First-principles data

We ran r²SCAN+rVV10//rev-vdW-DF2 on Si2Cl6 adsorbed on Si-terminated C54-TiSi2(111) precovered with 3.7 CH3CH(CH3)O per nm² (1.36 nm² cell) (remark: the same calculation in rev-vdW-DF2 missed its lab check on clean surfaces; the surface itself rearranges) and found that its E$_{ads}$ (negative if bound) is -0.57 eV and its change in adsorbate binding energy from the clean surface (positive = weakened, negative = strengthened) is -0.07 eV.

When the reaction Si-H* + Zr(NEtMe)4 → Si-Zr(NEtMe)3* + HNEtMe (ligand exchange on a hydrogen-ended surface) on H-terminated Si(100)-(2×1) with one H per dimer atom (computational cell spanning 1.18 nm^2) is calculated with HSE06-D3(BJ)//r²SCAN+rVV10 with a ωB97M-V cluster correction (remark: not checked against measurements; the saddle covers only part of the step), the overall barrier for reaction and desorption, taken as the largest uphill energy difference from any earlier to any later state is 0.73 eV.

When the homogeneous gas-phase protolytic reaction between SiClF$_2$CH$_3$ and HF producing SiClF$_3$ and CH$_4$ is calculated with transition-state theory with Eckart tunneling on ωB97M-V//ωB97X-D3(BJ) (remark: this method missed its lab check on rates), the log10 of the ratio of reaction rate to collision rate at 100 °C in the high-pressure limit is -25.1, the log10 of the ratio of reaction rate to collision rate at 200 °C in the high-pressure limit is -20.8, the log10 of the ratio of reaction rate to collision rate at 300 °C in the high-pressure limit is -18.0 and the log10 of the ratio of reaction rate to collision rate at 400 °C in the high-pressure limit is -16.0.

We ran r²SCAN+rVV10 on α-In$_2$Se$_3$-type monolayer In$_2$S$_2$Se (S-In-Se-In-S, bottom to top) (coherent P → −P switching at fixed lattice parameters, from the state with the 4-fold metal below and 6-fold above, s the all-atom path length) (remark: not checked against measurements) and found that its E − E$_{start}$ at s = 0.3 Å is 3.4 meV per 5-atom cell, its E − E$_{start}$ at s = 0.61 Å is 10.5 meV per 5-atom cell, its E − E$_{start}$ at s = 0.97 Å is 15.7 meV per 5-atom cell, its E − E$_{start}$ at s = 1.24 Å is 12.8 meV per 5-atom cell, its E − E$_{start}$ at s = 1.56 Å is -2.9 meV per 5-atom cell and its E − E$_{start}$ at s = 1.88 Å is -31.3 meV per 5-atom cell.

When CHCHCCHCHCHCCO(ads) → CHCHCCHCHCHC(ads) + CO(ads) on Rh(100) is calculated with rev-vdW-DF2, the length of the breaking C-C bond at the TS is 1.79 angstrom, the imaginary frequency of the transition state (magnitude, rigid slab) is 355 cm^-1, the net Bader charge on the adsorbate in the activated complex is -0.94 e and the change in forward activation energy on including zero-point energy is -0.06 eV.

We ran PBEsol on HSE06 geometries on the $\mathrm{Mg_{Hf}}$–$\mathrm{Ti_{Hf}}$ complex in ordered Hf$_{0.5}$Zr$_{0.5}$O$_2$ (Pc, #7) (polar orthorhombic phase, Hf and Zr in alternate (001) planes, charge -1, spin 1/2, about C1 symmetry, nucleus: O with 2 Hf at 2.02 to 2.21 Å and 1 Zr at 2.16 Å, 2.64 Å from the atom with the most spin) (remark: this charge is never the stable one) and found that its Fermi contact hyperfine coupling a$_{iso}$ of ¹⁷O is -8.01 MHz, its anisotropic part b of the ¹⁷O hyperfine interaction (A∥ = a$_{iso}$ + 2b) is -15.8 MHz, its ¹⁷O C$_Q$ is 1.64 MHz and its atomic spin population (Voronoi partitioning) is 0.100 electrons.

We ran hybrid DFT (HSE06) on the $\mathrm{C_{O}}$–$\mathrm{Y_{Zr}}$ complex in monoclinic ZrO$_2$ (charge 0, spin 1/2, on the O site with 3 Zr at a mean 2.09 Å, about C1 symmetry, nucleus: Y with 6 O at 2.17 to 2.36 Å and 1 C at 2.87 Å, part of the defect, 2.87 Å from the atom with the most spin) and found that its atomic spin population (Voronoi partitioning) is 0.002 electrons, its p contribution to the site's PAW-sphere spin magnetisation is -0.001 electrons, its d-projected spin magnetization within the atom's PAW sphere is 0.001 electrons and its N$_f$↑ − N$_f$↓ in the atom's PAW sphere is 0.001 electrons.

When an individual Nb atom on an uncovered GaN(10$\bar{1}$0) substrate is calculated with transition-state theory on r²SCAN+rVV10 (remark: this method missed its lab check on barriers; the adatom is metastable, as it's lower once it enters or rearranges the surface; assumes that the spin changes freely along the path), the surface-diffusion hop rate per path, second-lowest-barrier direction, 25 °C is 2.8e-40 s⁻¹, the surface-diffusion hop rate per path, second-lowest-barrier direction, 100 °C is 1.4e-29 s⁻¹, the surface-diffusion hop rate per path, second-lowest-barrier direction, 250 °C is 2.2e-17 s⁻¹ and the surface-diffusion hop rate per path, second-lowest-barrier direction, 400 °C is 1.3e-10 s⁻¹.